Simulation summary

With r2SCAN, we obtain for a neutral vacant Te site (Va_Te) (site 5 of 9) in a sheet of Bi5 Sb1 Te9 (30-atom host supercell, chemical potentials taken from the elemental phases) a formation energy of 1.60 eV. Calculations on a neutral vacant Si site (Va_Si) (site 2 of 3) in Ge1 Si1 in C2/m, No. 12 (36-atom cell, Si-rich growth conditions) with PBE yield a formation energy of 3.14 eV. With LDA, we obtain for a neutral vacant O site (Va_O) in HfSiO4 (hafnium(IV) silicate) in I-4m2, No. 119 (+1% biaxial strain in the (001) plane of the ordered structure, 24-atom supercell, referenced to the pure elements) (remark: doubtful: it includes the strain energy of another functional's geometry) a formation energy of 6.57 eV. With PET-OMat-S+D3(BJ) (machine-learned potential), we obtain for a neutral Mg-on-Zn antisite in MgZn3O4 in P-43m (32-atom cell, from the pure elements) a formation energy of -2.51 eV. With PBEsol, we obtain for a neutral native O interstitial (O_i) in In1 O4 Sc1 Zn1 in R3m, No. 160 ((0001) biaxial strain ε = +3%, 28-atom cell, relative to the pure elements) a formation energy of 0.69 eV. Calculations on a neutral As antisite on the In site (As_In) in InAs (indium monoarsenide) (32-atom cell, In-rich growth conditions) with SevenNet-0+D3(BJ) (machine-learned potential) yield a formation energy of 1.36 eV. Calculations on a neutral La antisite on the Cd site (La_Cd) in Ca1 Cd2 La1 in Fm-3m, No. 225 (32-atom host supercell, chemical potentials taken from the elemental phases) with PET-MAD-S 1.6 (machine-learned potential) yield a formation energy of 1.56 eV. Calculations on a neutral vacant Mo site (Va_Mo) (site 1 of 3) in Mo1 Si4 W1 in P2, No. 3 (36-atom host supercell, chemical potentials taken from the elemental phases) with PET-MAD-S 1.6 (machine-learned potential) yield a formation energy of 2.76 eV. Calculations on a neutral vacant Na site (Va_Na) in Au1 Na4 Pb4 Pd3 in C222, No. 21 (24-atom host supercell, chemical potentials taken from the elemental phases) with SevenNet-0 (machine-learned potential) yield a formation energy of 0.66 eV. With PET-MAD-S 1.6 (machine-learned potential), we obtain for a neutral vacant Ta site (Va_Ta) in TaGe2 (tantalum digermanide) in P3_212, No. 153 (27-atom cell, Ta-rich growth conditions) a formation energy of 2.23 eV. Calculations on a neutral vacant As site (Va_As) (site 2 of 2) in As2 In4 P1 Sb1 in R3m, No. 160 (32-atom host supercell, chemical potentials taken from the elemental phases) with SevenNet-0 (machine-learned potential) yield a formation energy of 1.47 eV. Calculations on a neutral native In interstitial (In_i) in Cu7 In1 O4 in C2/m, No. 12 (36-atom host supercell, chemical potentials taken from the elemental phases) with r2SCAN yield a formation energy of 1.19 eV. Calculations on a neutral Hf vacancy (site 2 of 2) in Hf2Ta3NbC6 in Pm (24-atom cell, from the pure elements) with r2SCAN yield a formation energy of 6.22 eV. Calculations on a neutral Si vacancy (7-fold site) in FePdSi4 in R-3m (24-atom cell, from the pure elements) with r2SCAN yield a formation energy of 1.35 eV. With MACE-MPA-0 (machine-learned potential), we obtain for a neutral vacant Sn site (Va_Sn) in normal spinel dizinc stannate (28-atom host supercell, chemical potentials taken from the elemental phases) a formation energy of 8.31 eV. With PBE, we obtain for a neutral Pt-on-Si antisite in PtPdSi in I-4m2 (24-atom cell, from the pure elements) (remark: doubtful: it includes the strain energy of another functional's geometry) a formation energy of 3.50 eV.